Calculated properties

a free-standing (101) film of 3 cation layers cut from polar orthorhombic (Pca21) ZrO2, polar axis c, bare, faces named by its polarization as cut; r2SCAN+rVV10 (remark: not checked against measurements; the film left that phase as it relaxed, and what it became depends on the search); effective coordination number CN_eff for cation plane 1, starting from the surface with positive polarization charge 4.8; effective coordination number CN_eff for cation plane 2, starting from the surface with positive polarization charge 5.8; effective coordination number CN_eff for cation plane 3, starting from the surface with positive polarization charge 4.8